Simulation summary

Q: What does PBEsol give for a neutral germanium vacancy (6-fold site) in orthorhombic hafnium digermanide (HfGe2) (No. 63) (30-atom host supercell)?
A: The density of states N(E) averaged over approximately E_F ± 0.4 eV is 0.274 states/eV per atom.

Q: What does PBEsol give for SnSi3C2Ge2 (Pm)?
A: The density of states N(E) averaged over approximately E_F ± 0.4 eV is 0.075 states/eV per atom.